Calculated properties

When electron-impact ion-pair formation from gas-phase RhCl(PF3) giving Rh(PF3)⁺ and Cl⁻ is calculated with CCSD(T)//ωB97X-D3(BJ) (remark: not checked against measurements; a ground state's spin is unsure), the thermochemical threshold energy at 0 K is 7.46 eV.
When atomic F adsorbed on a-Al2O3 with 7.2 OH nm⁻² (coverage 0.90 per nm²) is calculated with r2SCAN+rVV10 (remark: one small patch, and a learned potential made the glass; the surface is metastable, as it has a lower form; a bond of the surface opens), the net Bader charge on the adsorbate is -0.89 e, the vacuum level shift on adsorption is 0.16 eV and the magnitude of the adsorbate's Hirshfeld spin moment is 0.00 μB.
When the reaction SiMe3(NMe2) → SiMe3* + NMe2* (opening one of the surface's Si-O bonds; SiMe3(NMe2) = (dimethylamino)trimethylsilane) on dried non-crystalline SiO2 featuring exposed, strained Si sites and free OH groups at an areal density of 1.4 nm⁻² (1.45 nm² cell) is calculated with r2SCAN+rVV10 (remark: an unconfirmed saddle; one patch of a glass that a learned potential made; the slab has a lower form), the Bader charge of the reacting O atom at the transition state is -1.63 e and the Bader charge of the reacting N atom at the transition state is -1.58 e.
When the gas-phase dissociation Ti(iPr)Cl3⁺ → Ti(iPr)Cl2⁺ + Cl is calculated with ωB97M-V//ωB97X-D3(BJ) (remark: not checked against measurements), the dissociation energy at 0 K is 2.80 eV.
When gaseous GaC4H12NO in the saturated vapor over solid Ga2(C2H6NO)2(Me)4 (C2H6NO has SMILES CN(C)[O-]) (molecular crystal, space group P21/c, 2 formula units per primitive cell) is calculated with r2SCAN-D4//rev-vdW-DF2 (remark: the same calculation in rev-vdW-DF2 missed its lab check on differences between like compounds; melting and decomposition are ignored; this method overstates metal-organics' vapor pressures, on average over tenfold), the mole fraction (at the temperature where the vapor pressure is 1 Torr) is 1.6e-05.
When Ca and Si co-doped wurtzite AlN (8.33% and 8.33% of cation sites, respectively) ((0001) film at +2% biaxial strain, one quasi-random Al40Ca4Si4N48 cell) is calculated with PBEsol (remark: not checked against measurements), the longitudinal sound speed along c at open circuit is 9.76 km/s.
When a Zn atom (neighbours O at 1.84, 1.90 and 2.02 Å; nearest metal Zn at 2.88 Å; 2.37 Å from the defect) at an O vacancy (charge +2; the missing O was bonded to 1 In, 1 Ga and 1 Zn; nearest metals Zn at 2.4 Å, In at 2.5 Å, Ga at 2.7 Å, Zn at 3.0 Å and In at 3.2 Å) in amorphous InGaZnO4 of low density (5.53 g/cm³) is calculated with LAK ΔSCF on r2SCAN geometries (remark: not checked against measurements; a learned potential made the glass; without the cell's charged background, about 0.2 eV higher per unit of positive charge), the core-level Zn 2p binding-energy shift (relative to its element's mean in the defect-free film) is 1.14 eV.
We ran PBEsol on r2SCAN+rVV10 geometries on an unsupported 4-cation-layer Hf0.5Zr0.5O2 (100) slab cleaved from the antipolar Pbca phase (indexed on a 10.0 × 5.2 × 5.1 Å cell, Hf and Zr in alternate planes, bare) (remark: not checked against measurements) and found that its surface energy (mean of both faces) is 1.82 J/m², its energy relative to the bulk monoclinic (P21/c) phase is 795.4 meV per cation, its energy of the crystal that it was cut from relative to the bulk monoclinic (P21/c) phase is 40.9 meV per cation and its magnitude of the difference between its faces' vacuum levels is 0.00 eV.
When a substitutional C impurity at the Ga site in zinc-blende gallium arsenide (charge -1) is calculated with r2SCAN, the distance from C to As (the 4 nearest As) is 2.20 Å and the stretching force constant between C and As (the 4 nearest As) is 2.6 eV/Å².
When the reaction Si-H* + Si2H6 → Si-SiH2(SiH3)* + H2 on Si0.5Ge0.5(100)(2×1) at 1 ML H coverage (one H on each dimer atom) (1.22 nm² cell) is calculated with rev-vdW-DF2//r2SCAN+rVV10 (remark: r2SCAN+rVV10 missed its lab check on barriers; one random arrangement of the alloy; other bonds change too), the activation barrier (from the adsorbed state) is 1.98 eV and the transition-state energy (relative to the separated reactants) is 1.63 eV.
We ran ωB97M-V//ωB97X-D3(BJ) on gaseous Hf(OMe)2 (name: dimethoxohafnium) and found that its ground-state spin multiplicity is 1.
We ran HSE06 on interstitial Li in cubic indium(III) oxide (charge +1) and found that its on-site force constant of Li (softest direction) is 4.0 eV/Å², its on-site force constant of Li (intermediate direction) is 8.1 eV/Å² and its on-site force constant of Li (stiffest direction) is 10.1 eV/Å².
When loss of SH from gas-phase P(SH)2⁺ to form P(SH)⁺ is calculated with ωB97M-V//ωB97X-D3(BJ) (remark: not checked against measurements), the dissociation energy at 0 K is 3.68 eV.
We ran rev-vdW-DF2//r2SCAN+rVV10 on Si(OEt)4 adsorbed on hydroxylated wurtzite ZnO(10-10), with 3.0 terminal OH, 3.0 bridging OH and 3.0 H2O per nm² (coverage 0.75 per nm², intact) (remark: not checked against measurements) and found that its adsorption energy (negative if bound) is -0.81 eV.
We ran HISS on the self-trapped-hole peroxide state (q = +2) in a-In-Ga-Zn-O with In:Ga:Zn = 3:2:1 (Fermi level at the conduction band minimum, against the perfect film) (remark: a learned potential made the glass; not checked against measurements, and a related check on crystals missed) and found that its standard deviation over sites at the top of the valence band of the formation energy (charge +2) is 0.41 eV.
When the reaction Ru(tmm)(CO)3 → Ru(tmm)(CO)2* + CO* (Ru(tmm)(CO)3 = tricarbonyl(trimethylenemethane)ruthenium) on clean cobalt (0001) surface (0.84 nm² cell) is calculated with r2SCAN+rVV10, the Bader charge of the reacting Co atom at the transition state is 0.07 e, the Bader charge of the reacting Ru atom at the transition state is 0.55 e and the Bader charge of the reacting C atom at the transition state is 0.63 e.